Simulation summary

When SrFeNpO5 (C2/c) is calculated with r2SCAN+U, the electron density of states mass is 2.0 m_e, the effective density of conduction states at 300 K is 7.1e+19 per cm³, the distance to the next conduction band of its spin is 0.08 eV, the distance to the conduction bottom of the other spin is 0.28 eV, the hole mass is 9.9 m_e and the hole density of states mass is 8.6 m_e.
We ran r²SCAN on Ti5Sb (Cmmm) and found that its volume is 17.8 Å³/atom.
When Pd6SnTe (P4/mmm) is calculated with r²SCAN, the interband ε2 (0.5 eV) is 39, the interband ε2 (0.75 eV) is 38, the interband ε2 (1 eV) is 36, the interband ε2 (1.25 eV) is 35, the interband ε2 (1.5 eV) is 33 and the interband ε2 (2 eV) is 28.
We ran r²SCAN on Y2Ni3AuGa4 (P-4m2) and found that its resistivity times mean free path along worst axis is 28.7 ×10⁻¹⁶ Ω m² and its spin polarisation of current is 20 %.
When Sr2ScPd3Sb4 (P-4m2) is calculated with r²SCAN, the electrons per atom (filled shells, Sb 5p) is 3.9 and the band centre from the Fermi level (filled shells, Sb 5p) is -3.00 eV.
When Tl3Pb2NpTe6 (C2/m) is calculated with r2SCAN+rVV10, the net moment is 0.25 μB/atom.
When Pd8Bi (I4/mmm) is calculated with r²SCAN, the unscreened plasma energy of free electrons is 4.55 eV, the least unscreened plasma energy over polarisations is 4.49 eV, the plasmonic quality −ε1/ε2 at 633 nm is 0.65, the sunlight absorbed by an opaque piece is 31 %, the daylight through a 10 nm film is 23 % and the width of hyperbolic range is 0.00 eV.
When K3Tl3NiBr8 (R-3m) is calculated with r2SCAN+U+rVV10, the electron density of states mass is 5.3 m_e, the effective density of conduction states at 300 K is 3.1e+20 per cm³, the distance to the next conduction band of its spin is 0.00 eV, the hole mass is 1.1 m_e, the hole density of states mass is 1.2 m_e and the effective density of valence states at 300 K is 3.3e+19 per cm³.
When RbPb2InCl8 (P2/m) is calculated with r2SCAN+rVV10, the mean Bader basin volume (Rb) is 26.8 Å³, the mean Bader basin volume (Pb) is 25.3 Å³, the mean Bader basin volume (In) is 13.8 Å³ and the mean Bader basin volume (Cl) is 33.3 Å³.
We ran r²SCAN on VSn4 (Im-3m) and found that its electrons per atom (filled shells, V 3d) is 4.1, its band centre from the Fermi level (filled shells, V 3d) is -2.09 eV, its electrons per atom (filled shells, Sn 5s) is 1.5, its band centre from the Fermi level (filled shells, Sn 5s) is -7.73 eV, its electrons per atom (filled shells, Sn 5p) is 2.6 and its band centre from the Fermi level (filled shells, Sn 5p) is -3.41 eV.
We ran r2SCAN+rVV10 shifted to the HSE06 gap on NaRaPS4 (P2_1/m) and found that its refractive index at 589 nm (at 38° from c) is 2.05, its refractive index at 589 nm (along b) is 2.09 and its refractive index at 589 nm (at 26° from a) is 2.10.
When Cu5FeS4 (Pm) is calculated with r²SCAN, the mean Bader charge (Cu) is 0.53 e, the mean Bader charge (Fe) is 1.11 e and the mean Bader charge (S) is -0.93 e.
We ran r2SCAN+rVV10 on Ba6Te3SeBr2 (C2/m) and found that its nearest neighbours (Ba–Se) is 3.30 Å, its nearest neighbours (Ba–Te) is 3.39 Å and its nearest neighbours (Ba–Br) is 3.40 Å.
We ran r²SCAN on BaRh3Si2 (Imma) and found that its states at the Fermi level is 0.33 per eV per atom.
When NaErSi2O6 (C2/c) is calculated with r2SCAN shifted to the HSE06 gap, the refractive index at long wavelengths is 1.64, the electronic permittivity is 2.69, the refractive index at 589 nm is 1.65, the birefringence at long wavelengths is 0.017, the birefringence at 589 nm is 0.018 and the Abbe number is 70.
When Cs4PbO4 (P2_1/c) is calculated with r2SCAN + spin-orbit coupling, the valence spin splitting is 0.00 meV, the valence spin splitting coefficient α is 0.00 eV Å, the conduction spin splitting is 0.00 meV and the conduction spin splitting coefficient α is 0.00 eV Å.
When Ca2LaTi2O7 (I4/mmm) is calculated with r2SCAN+U, the mean Bader charge (Ca) is 1.59 e, the mean Bader charge (La) is 2.14 e, the mean Bader charge (Ti) is 2.21 e and the mean Bader charge (O) is -1.39 e.
When Ba3Mo2O8 (C2) is calculated with HSE, the calculated band gap is 2.05 eV.
When Sc5Ga4Al (P4/mmm) is calculated with r²SCAN, the unscreened plasma energy of free electrons is 3.54 eV, the least unscreened plasma energy over polarisations is 3.09 eV, the lowest plasmon is 14.41 eV, the plasmonic quality −ε1/ε2 at 633 nm is 0.06, the sunlight absorbed by an opaque piece is 42 % and the daylight through a 10 nm film is 18 %.
When Ti6TaIn3 (P2_1/m) is calculated with r²SCAN, the field gradient Vzz (Ta) is 23.6 ×10²¹ V/m², the field gradient's asymmetry (Ta) is 0.06, the quadrupole coupling size (Ta) is 1808 MHz and the highest NQR line (Ta) is 387 MHz.
We ran r²SCAN on the 193Ir Mössbauer spectrum of Cr2FeIr9 (P4/mmm) and found that its mean isomer shift against Ir metal is 0.55 mm/s.
We ran r2SCAN + spin-orbit coupling on Sr2CaP2 (Cmc21) and found that its valence spin splitting is 0.00 meV and its conduction spin splitting is 0.00 meV.
When TaAl3 (I4/mmm) is calculated with r²SCAN, the electrons per atom (filled shells, Ta 5d) is 4.5, the band centre from the Fermi level (filled shells, Ta 5d) is -2.73 eV, the electrons per atom (filled shells, Al 3p) is 2.1 and the band centre from the Fermi level (filled shells, Al 3p) is -4.49 eV.
When MnTaTe2 (Cmce) is calculated with r2SCAN+rVV10, the field gradient Vzz (Mn) is -4.29 ×10²¹ V/m², the field gradient's asymmetry (Mn) is 0.97, the quadrupole coupling size (Mn) is 34.2 MHz, the highest NQR line (Mn) is 9.09 MHz, the field gradient Vzz (Ta) is 18.0 ×10²¹ V/m² and the field gradient's asymmetry (Ta) is 0.73.